formula & system & theory & remark & result \\
\hline
WO$_2$Cl$_2$_ads + AlH$_3$_ads → AlH$_3$Cl_ads + WO$_2$Cl_ads over W(110) & - & rev-vdW-DF2 & this method puts whole depositions too far uphill; a pose with a barely broken bond is lower & surface reaction energy ΔE, each adsorbate in its own cell -0.64 eV \\
an O vacancy in amorphous InGaZnO4 & 168-atom sample no. 1 & HISS + transition-state theory with r²SCAN prefactors & a learned potential made the glass; not checked against measurements; the highest saddle's energy is only estimated & log10 of the defect diffusivity in cm²/s, charge +2, 100 °C -24.1; log10 of the defect diffusivity in cm²/s, charge +2, 200 °C -19.3; log10 of the defect diffusivity in cm²/s, charge +2, 300 °C -16.1; log10 of the defect diffusivity in cm²/s, charge +2, 400 °C -13.9 \\
hydroxylated m-ZrO$_2$($\bar{1}$11) slab carrying 4.5 bridging OH per nm² & reaction O-H* + butanal → O-(butanal·H)*, 1.33 nm² periodic slab model & ωB97M-V//r²SCAN+rVV10 & r2SCAN+rVV10 missed its lab check on barriers & ΔE$_{TS}$ (vs. separated reactants) -0.48 eV \\
a free-standing (101) film of 6 cation layers cut from tetragonal (P42/nmc) HfO2 & indexed on a 3.6 × 3.6 × 5.2 Å cell, bare, doped with 1 Al for Hf and 1 F for O per 45 Å² cell, dopants in the outermost cation layer & r²SCAN on r²SCAN+rVV10 geometries & not checked against measurements; the doped film is only metastable & solution energy (taking up corundum and HF and giving off monoclinic HfO2 and H2O) -0.997 eV per Al; ΔE$_{vac}$(doped) − ΔE$_{vac}$(undoped) with ΔE$_{vac}$ taken as dopant-side face minus far face 0.11 eV \\
Si–C scission (cluster: Si(OH)F$_2$-CH$_3$, model for: low-k OSG, etchant: aq. OH⁻) & explicit solvation by 3 further H2O, 1 mol dm⁻³ etchant, by an associative mechanism & r²SCAN-D4/SMD//B3LYP-D4 & this method missed its lab check & G(reactant complex) − G(separated reactants) at 25 °C -24.7 kJ/mol; Gibbs energy change at 25 °C on going from the separated reactants to transition state 1 (Si-O formation accompanied by 2 H transfers) 31.9 kJ/mol; free energy of the adduct intermediate relative to the isolated reactants at 25 °C -24.9 kJ/mol; G(TS2) − ΣG(isolated reactants) for Si–C breaking with 2 H transfers at 25 °C 107.5 kJ/mol; ΔG of the product complex vs. separated reactants (25 °C) -132.4 kJ/mol \\
molybdenum interstitial in amorphous Ta$_{36}$Si$_{14}$N$_{50}$ & initially placed in the largest voids and relaxed, averaged over sites & RPBE on r²SCAN geometries & not checked against measurements; a learned potential made the glass; the glass settled further at some sites & heat of solution relative to bulk Mo 0.77 eV \\
Zn_Hf point defect close to the interface of amorphous HfO$_2$ on amorphous InGaZn$_4$O$_7$ & 1.0 Å into the amorphous HfO2 from interface 1, at a site bonded to 5 O, Fermi level at the VBM of amorphous InGaZn4O7, against hcp Zn and hcp Hf & HISS & one site in one model; a hybrid's energy for a metal is a doubtful reference; not checked against measurements & formation energy for a defect charge of +2 5.06 eV; formation energy for a defect charge of +1 7.06 eV; formation energy for a defect charge of 0 8.69 eV; formation energy for a defect charge of -1 11.18 eV; formation energy for a defect charge of -2 13.09 eV \\
bare Ru(0001) slab & reaction [C4H9S]* + CoCp(CO)2 → C5H5* + [C4H9S]Co(CO)2 (CoCp(CO)2 = dicarbonyl(cyclopentadienyl)cobalt) at a full inhibitor layer of butanethiol (bound by BuSH → C4H9S* + ½ H2; 5.7 per nm²), in-plane cell area 1.57 nm², pressure of the gas 10 Pa & transition-state theory on optB88-vdW//r²SCAN+rVV10 & not checked against measurements; a higher saddle may lie on the way; an inhibitor lifts off the surface, over an unknown barrier; from a constrained structure, not a true saddle; includes a rearrangement of the surface; other bonds change too; the products lie above the transition state; the top may be a constrained point on the way into the layer; with estimated vibrations & Arrhenius activation energy E$_a$ with the adsorbed state as initial state, T = 250 °C 2.23 eV; log k (base 10, k in s⁻¹) for the surface reaction from the adsorbed state at 250 °C -9.9; lg of the reactive collision probability at the surface at 250 °C -25.7 \\
P2O5-SiO2 glass with an atomic ratio Si:P of 8:1 (model composition Si$_{32}$P$_4$O$_{74}$) & reaction Si-O + HCl → Si-Cl + H-O of one molecule with one Si-O bond, one site chosen for a low-lying TS, d(Si–O) = 1.63 Å, ∠Si–O–Si = 137°, 4 O on the attacked Si, 2 Si on the leaving O & rev-vdW-DF2 on r²SCAN+rVV10 geometries & the same calculation in r2SCAN+rVV10 missed its lab check on reaction energies; the glass is a bond-switching model & overall reaction energy from the free gas molecule and guest-free glass to the product (negative if downhill) 0.52 eV \\
transition state 1 of the MoO$_2$(OH)-OMoO$_2$OH + HF$_2$⁻ reaction in water (Mo–O scission, cluster model of MoO$_3$) & 3 further explicit waters, etchant at 1 mol/L, a path on which the metal first binds the new group; at this point: Mo-F forms and H transfer & B3LYP-D4/C-PCM & - & Mo–O_LG distance (LG: leaving group) 1.889 angstrom; imaginary frequency magnitude 275 cm-1; molybdenum–fluorine separation along the forming bond 2.452 angstrom; attack angle relative to the bond to the leaving group 74 deg \\
gas-phase dissociative electron attachment e⁻ + Ir(MeCp) → Ir⁻ + MeCp & - & ωB97M-V//ωB97X-D3(BJ) & not checked against measurements & 0 K thermochemical limit for the reaction 1.43 eV \\
GaN, layered hexagonal, buckling suppressed by constraint, In dopant on 4.17% of cation sites & fully relaxed Ga$_{46}$In$_2$N$_{48}$ supercell, one special quasi-random structure & HSE06 on r²SCAN+rVV10 geometries & not checked against measurements & valence band edge relative to the wurtzite VBM, with levels aligned at the anions 0.45 eV; shift of the conduction band minimum from its wurtzite-phase value, referenced to the anions -0.01 eV \\
Si$_{27}$C$_{18}$O$_{45}$H$_{54}$ supercell representing low-k OSG (SiCOH) with 2 terminal methyls per 3 Si & one CH4 molecule, bottleneck of one cell, d(center–nearest atom) = 2.17 Å in the unperturbed host, guest–host d$_{min}$ = 2.23 Å for H···H & r²SCAN+rVV10 & the glass is a bond-switching model & hop length d over the migration barrier 5.6 angstrom; maximum displacement of any glass atom between the initial and final states of the hop 1.3 angstrom; hopping barrier for that one jump from its shallower minimum, using coarser settings 0.26 eV; single-hop migration barrier from the deeper site (coarser settings) 0.40 eV \\
pyridine adsorbed on bare Ge(100), with buckled dimers (p(2×2)) & molecularly adsorbed at 0.78 per nm² & r²SCAN+rVV10 & - & shortest N-Ge bond length between adsorbate and surface 2.04 angstrom; largest change in C–N bond distance upon adsorption 0.011 angstrom \\
antipolar Pbca phase of HfO$_2$ with Co substituted on 9.38% of the cation sites and 4.69% of the O sites vacant for charge compensation & fully relaxed Hf$_{29}$Co$_3$O$_{61}$ supercell, one special quasi-random structure & r²SCAN+rVV10 & - & mean Co charge state from Bader partitioning, positive for electron loss 1.36 e; mean Hf charge state from Bader partitioning, positive for electron loss 2.72 e; mean O charge state from Bader partitioning, positive for electron loss -1.36 e \\
alpha-aluminium oxide & point defect Cr$_{\mathrm{Al}}$, most stable configuration of each charge state & r2SCAN & the supercell may bias an open shell's anisotropy; not checked against measurements & minimum principal component of the elastic dipole tensor for q = 0 (positive = expansive) 4.7 eV; intermediate principal elastic dipole component, charge 0 (sign convention: positive = expansive) 5.3 eV; largest principal value of the elastic dipole tensor in charge state 0 (positive for lattice expansion) 5.3 eV \\